Computed values

crystal	symmetry	system	method	remark	result
OH-terminated α-cristobalite SiO$_2$(101) bearing 4.9 single Si–OH groups per square nanometer	-	surface O atom (bonded to Si, and to Hf of the adsorbate; 0.3 Å below the adsorbate-free surface's top heavy atom) beside the adsorbed product of the step O-HfCl3* + N2H4 → O-HfCl2(NHNH2)* + HCl (earlier: HfCl4 binds at O-H and loses Cl as HCl), coverage 0.61 per nm²	r²SCAN on r²SCAN+rVV10 geometries	the product may have lower forms	Bader atomic charge q(O) in the electronic ground state -1.45 e; final-state partial charge on O from Bader analysis, including the charge of the core hole -0.83 e
α-Al2O3	R-3c	vacancy of O next to interstitial H, charge +1, atom: O with 4 Al at 1.87 to 1.96 Å, 2.5 Å from the defect	DFT-r2SCAN	the H fills the vacancy	ground-state q$_{Bader}$(O) -1.68 e; defect-induced change in the Bader charge on oxygen -0.01 e
baddeleyite-type hafnium oxide	-	Si substitutional on Hf next to a C substitutional on O, charge +2, on the O site with 3 Hf at 2.04 to 2.14 Å	DFT-r2SCAN	-	atoms-in-molecules (AIM) charge of one oxygen atom 2.8 Å from the defect's center -1.46 e; O Bader charge (mean of 2 atoms, 3.1 Å from defect centre) -1.31 e; atoms-in-molecules (AIM) charge of one hafnium atom 3.4 Å from the defect's center 2.62 e; O Bader charge (mean of 2 atoms, 3.4 Å from defect centre) -1.32 e; atoms-in-molecules (AIM) charge of one oxygen atom 3.5 Å from the defect's center -1.37 e; atoms-in-molecules (AIM) charge of one oxygen atom 4.2 Å from the defect's center -1.30 e